First-principles data

Calculations on the gas-phase dissociation MnOCl2⁺ (rearranged) → MnOCl⁺ (rearranged) + Cl with ωB97M-V//ωB97X-D3(BJ) (remark: not checked against measurements; a ground state's spin is unsure) yield a ΔE of dissociation at 0 K of 2.35 eV.
With DFT-r2SCAN, we obtain for a Ga atom (bonded to 4 O; to 5 O without the defect; 2.54 Å from the defect) at an O vacancy (charge +2; the missing O was bonded to 3 Ga and 1 Zn; nearest metals Ga at 1.9 Å, Zn at 2.4 Å, Ga at 2.4 Å, Ga at 2.5 Å and Ga at 3.2 Å) in amorphous Ga-Zn oxide (Ga:Zn = 5:1) (remark: such values missed their lab check; a learned potential made the glass) a nuclear quadrupole coupling constant C_Q of ⁷¹Ga of 24.0 MHz and a quadrupolar asymmetry of 0.57.
With transition-state theory on HSE06-D3(BJ)//r2SCAN+rVV10, we obtain for the reaction Ru(C5H5)* + H2 → RuH* + CpH on amorphous Si3N4 with 4.3 NH2 and 4.3 NH per nm², carrying the product of N-H* + RuCp2 → N-Ru(C5H5)* + CpH (A = 1.16 nm², P = 10 Pa) (remark: not checked against measurements; from a constrained structure, not a true saddle; its edge-sharing tetrahedra may be unusually reactive; one patch of a glass that a learned potential made; the reference surface relaxed to a lower form; the slab has a lower form; the surface rearranged as it relaxed; with estimated vibrations) a log10 of the site-normalised net rate (s⁻¹) at 150 °C, parallel reactions not considered of -26.1, a log10 of the site-normalised net rate (s⁻¹) at 250 °C, parallel reactions not considered of -19.8, a log10 of the site-normalised net rate (s⁻¹) at 350 °C, parallel reactions not considered of -15.5 and a log10 of the site-normalised net rate (s⁻¹) at 450 °C, parallel reactions not considered of -12.5.
With r2SCAN + Landauer transport, we obtain for Ti-for-Si substitution at the (113) twin boundary of C54-TiSi₂ (2.79 at./nm² of solute, a < b < c) (remark: this method missed its lab check on pure metals' clean boundaries; may not be converged) an excess specific resistance relative to the clean boundary of 0.19 fΩ m², an area-normalized resistance of 1.86 fΩ m², a R̄ of 52.8 % and an area-normalised Landauer conductance, G/A of 0.2834 ×10¹⁵ S/m².